Computed values

clean molybdenum (110) surface, reaction MoO2Cl2 → MoO2Cl* + Cl* at a full inhibitor layer of diethyl sulfide (bound by Et2S → C2H5S* + C2H5*; 2.6 per nm²), less one molecule per cell,, supercell area of 1.54 nm² by optB88-vdW//r2SCAN+rVV10 (remark: not checked against measurements; the reference layer relaxed to a lower form) -> energy of the adsorbed products relative to the separated reactants -4.57 eV
copper (100) surface with a quarter of its top-layer atoms replaced by tungsten by GGA-PBEsol (remark: the added element's arrangement is assumed) -> vacuum work function 4.61 eV
clean monoclinic HfO₂(001) substrate after WF₆ adsorption, coverage 0.95 per nm², reacted: split into WOF5 (with O from the surface, on Hf) and F (on Hf), 1 W-F bond opened by HSE06-D3//r2SCAN+rVV10 (remark: not checked against measurements; the surface is metastable, as it has a lower form; other products may be lower) -> adsorption energy of the reacted state relative to the gas-phase molecule (negative if exothermic) -4.07 eV
gaseous ZrCl2(NMe2), name: dichloro(dimethylamido)zirconium by ωB97M-V//ωB97X-D3(BJ) -> Zr 4d character of the orbital vacated on vertical ionization 69 %, Zr 5s character of the orbital vacated on vertical ionization 26 %, ionized-orbital character not attributable to occupied free-atom shells (vertical ionization) 4 %, root-mean-square (RMS) radius of the orbital from which the electron is removed in vertical ionization 1.6 Å
amorphous InGaZnO4, In atom (bonded to 5 O at 2.10 to 2.20 Å), defect-free, quenched sample 1 by HSE06 on r2SCAN geometries (remark: such values missed their lab check, which had only other elements; a learned potential made the glass; the sign means little, as η is near 1) -> quadrupole coupling constant C_Q of ¹¹⁵In -164 MHz
cubic CoAl (Pm3̄m), free-standing 0.78 nm diameter [100] nanowire, longitudinal transport at 300 K, one 12-atom Al₆Co₆ unit per period, from projections onto atom-centered spheres by GGA-PBEsol -> fraction of the ballistic conductance carried by undercoordinated atoms 84.0 %
wurtzite AlN with Ca on 4.17% of the cation sites and Sn on 4.17% of the cation sites, stress-free, one quasi-random Al44Ca2Sn2N48 cell by r2SCAN meta-GGA (remark: the same calculation in r2SCAN+rVV10 missed its lab check) -> ε∞,⊥ 4.35, ε∞ parallel to c 4.54
amorphous SiO2 with 4.1 OH per nm², Si(NCO)4 adsorbed, 1.45 nm² cell, gas at 10 Pa by transition-state theory on rev-vdW-DF2//r2SCAN+rVV10 (remark: not checked against measurements; one patch of a glass that a learned potential made; the reference surface relaxed to a lower form; the slab has a lower form) -> base-10 logarithm of the equilibrium fractional coverage of the intact adsorbate at 250 °C, without reactions -7.5
bare RuAl (110) substrate, surface Ru atom (bonded to 6 Al and 4 Ru, and to N of the adsorbate; 0.3 Å above the adsorbate-free surface's top heavy atom; one of 2 alike) beside intact adsorbed Ta(NMe2)5, adsorption density 1.00 nm⁻² by r2SCAN on r2SCAN+rVV10 geometries (remark: at best metastable, as a reacted form is lower) -> Bader atomic charge q(Ru) in the electronic ground state -1.37 e, q_Bader(Ru) with the core hole (hole charge included) -1.26 e
otherwise clean Ge(001)-(2×1) surface, reaction GeH2* → Ge* + H2(g) (elimination from an adsorbed fragment; the group's H leaves with one of its own H atoms) bridging the two atoms of one dimer (Ge and Ge), surface supercell of 2.56 nm² by r2SCAN+rVV10 (remark: the surface rearranged as it relaxed) -> ZPE contribution to the activation energy -0.08 eV, difference in zero-point energy between the separated products and the reactant state (products minus reactant) -0.13 eV
Si(110) surface with each topmost Si atom bonded to one H atom, etch step (*Si)(*SiH)2SiH + HF(g) + HF(g) → (*Si)(*SiH)2SiF + HF(g) + H2(g) (HF replacing H, with a second HF as the proton's relay), in-plane cell area of 1.25 nm² by transition-state theory on r2SCAN+rVV10 (remark: this method missed its lab check on barriers) -> log10(k/s⁻¹) for barrier crossing from the adsorbed state at 25 °C -8.3, log10(k/s⁻¹) for barrier crossing from the adsorbed state at 250 °C 0.0, log10(k/s⁻¹) for barrier crossing from the adsorbed state at 600 °C 4.3
the aqueous conversion of [MoO2F2(OH)2]³⁻ (distorted octahedral, doublet) to [MoO3F2]³⁻ (trigonal bipyramidal, doublet), balanced by liquid water by LC-ωPBE-D3(BJ)/SMD//B3LYP-D4 with no outer waters (remark: not checked against measurements) -> standard Gibbs energy difference (products − reactants) at 25 °C 22.2 kJ/mol
(010) surface of fluorinated β-Ga₂O₃, 11.6 F atoms/nm², reaction Ga* + 3 F* + 2 CH3COOH(g) → Ga vacancy + GaF(CH3COO)2(g) + 2 HF(g) at a top Ga atom (originally bonded to 3 F and 2 O), cell area 1.37 nm² by r2SCAN+rVV10 (remark: this method missed its lab check on which materials etch; the surface is metastable, as it has a lower form) -> net reaction energy per atom removed 4.20 eV
the reaction SiH2Cl* → SiH2* + Cl* on Si-terminated C49-TiSi2(021) (axes a < c < b) by RPBE//rev-vdW-DF2 -> reaction barrier measured from the adsorbed reactant 0.81 eV
solid LaCl₃ (P63/m), etch reaction LaCl3(s) + 2 CH4(g) → LaCl(CH3)2(g) + 2 HCl(g) by rev-vdW-DF2//r2SCAN+rVV10 (remark: only r2SCAN+rVV10 has a lab check's verdict) -> net reaction energy per atom removed 8.55 eV
amorphous In-Ga-Zn-O (In:Ga:Zn = 1:1:2), O atom (bonded to 2 Ga and 2 Zn; to 2 Ga and 1 Zn without the defect; 2.89 Å from the defect) at an O vacancy (charge +2; the missing O was bonded to 2 In and 2 Zn; nearest metals Zn at 1.7 Å, In at 2.6 Å, Ga at 3.0 Å, Zn at 3.1 Å and Zn at 3.2 Å) by LAK on r2SCAN geometries (remark: such values missed their lab check; a learned potential made the glass; includes a lasting rearrangement of the glass) -> nuclear quadrupole coupling constant C_Q of ¹⁷O 3.21 MHz